| crystal | space group | system | method | remark | smallest-magnitude principal value of the ¹⁷⁷Hf hyperfine tensor [MHz] | principal component of A(¹⁷⁷Hf) with the second-largest magnitude [MHz] | largest-magnitude principal value of the ¹⁷⁷Hf hyperfine tensor [MHz] |
|---|---|---|---|---|---|---|---|
| monoclinic HfO2 | P21/c | Ba on Hf's site next to W on Hf's site, charge +1, spin 1/2, about C1 symmetry, nucleus: Hf with 8 O at 2.02 to 2.88 Å, 2.17 Å from the atom with the most spin | HSE06 | a lower, rearranged state exists; the isotropic part lacks core polarization | -9.23 | -9.59 | -11.1 |